First-principles data

[PBE] H3AlO3 (P212121), -2% biaxial strain in the (001) plane: longest H–neighbour distance in the first coordination sphere = 1.006 Å, relative change in the (001) interplanar spacing = 0.382 %
[r2SCAN+rVV10] H12N6O4Pd (C2/m), (001) biaxial strain, ε = +3.6%: longest H–neighbour distance in the first coordination sphere = 1.018 Å, relative change in the (001) interplanar spacing = -2.983 %
[PBEsol] FH3HgMg (Amm2), under 8 GPa: longest H–neighbour distance in the first coordination sphere = 2.032 Å, volumetric change = -13.32 %
[PBE] cotunnite-type SrH2 (Pnma), -2.4% biaxial strain in the (001) plane: longest H–neighbour distance in the first coordination sphere = 3.012 Å, relative change in the (001) interplanar spacing = 1.481 %
[PBEsol] HTaV (Cm), (001) biaxial strain, ε = +0.5%: longest H–neighbour distance in the first coordination sphere = 1.950 Å, relative change in the (001) interplanar spacing = -0.800 %
[PBE] H2KNaS2 (Pm): longest H–neighbour distance in the first coordination sphere = 1.356 Å
[PBE] HLaO (Fddd), under 3 GPa: longest H–neighbour distance in the first coordination sphere = 2.372 Å, volumetric change = -3.339 %
[PBE+D3(BJ)] CoSnH3 (Cmcm), -1.5% uniaxial strain along [001]: longest H–neighbour distance in the first coordination sphere = 1.630 Å, average strain perpendicular to the loading direction = 0.269 %
[r²SCAN] H2KO3PTe (Cm), -1.2% [010] uniaxial strain: longest H–neighbour distance in the first coordination sphere = 1.022 Å, average strain perpendicular to the loading direction = 0.451 %
[PBEsol] HNaO (Pbcm): longest H–neighbour distance in the first coordination sphere = 0.988 Å
[PBE] H2CoSeO5 (C2/c), -2% biaxial strain in the (001) plane: longest H–neighbour distance in the first coordination sphere = 1.003 Å, relative change in the (001) interplanar spacing = 1.379 %
[PBE] Hf2ZrTi3H6 (Pm), -1.2% uniaxial strain along [001]: longest H–neighbour distance in the first coordination sphere = 2.426 Å, average strain perpendicular to the loading direction = 0.344 %